{"compound": "CaNi2RuGa4", "space_group": "R-3m, #166", "method": "r2SCAN", "gallium 4p occupation number per atom": 2.3, "mean energy of the filled gallium 4p states measured from the Fermi level [eV]": -3.47}
{"compound": "SrNiAs2", "space_group": "Cmcm, #63", "method": "r2SCAN", "nickel 3d occupation number per atom": 8.9, "mean energy of the filled nickel 3d states measured from the Fermi level [eV]": -2.07, "arsenic 4s occupation number per atom": 1.8, "mean energy of the filled arsenic 4s states measured from the Fermi level [eV]": -11.24, "arsenic 4p occupation number per atom": 3.9, "mean energy of the filled arsenic 4p states measured from the Fermi level [eV]": -3.47}
{"compound": "Mn2Te3", "space_group": "P63/mcm, #193", "method": "r2SCAN", "manganese 3d occupation number per atom": 5.4, "mean energy of the filled manganese 3d states measured from the Fermi level [eV]": -3.69, "tellurium 5s occupation number per atom": 1.9, "mean energy of the filled tellurium 5s states measured from the Fermi level [eV]": -11.37, "tellurium 5p occupation number per atom": 4.6, "mean energy of the filled tellurium 5p states measured from the Fermi level [eV]": -2.92}
{"compound": "VIrGe", "space_group": "F-43m, #216", "method": "r2SCAN", "germanium 4p occupation number per atom": 3.1, "Ge 4p-band center vs. VBM (occupied states) [eV]": -3.34}